DFT results

Calculations on zircon-type scandium vanadate with DFT (PBE) yield a net spin moment of 0.00 Bohr magnetons per atom. Calculations on monoclinic NaYTeSe (P2₁/m, No. 11) with hybrid DFT (HSE06) yield a net spin moment of 0.00 Bohr magnetons per atom. With DFT (PBE), we obtain for monoclinic HgPSe₃ (C2/c, No. 15) a net spin moment of 0.00 Bohr magnetons per atom. Calculations on monoclinic Rb₂FeO₃ (C2/c, No. 15) with r2SCAN+U yield a net spin moment of 0.00 Bohr magnetons per atom. With DFT (PBE), we obtain for rhombohedral Ni₇Ga₉ (R3, No. 146) a net spin moment of 0.00 Bohr magnetons per atom. With r2SCAN+rVV10, we obtain for La2InTe4Cl (Pbam) a net spin moment of 0.00 Bohr magnetons per atom. Calculations on NbO2 (P21/c) with r2SCAN+D4 yield a net spin moment of 0.00 Bohr magnetons per atom. Calculations on Si5N2Te2Cl10 (P1) with PBE+D3 yield a net spin moment of 0.00 Bohr magnetons per atom.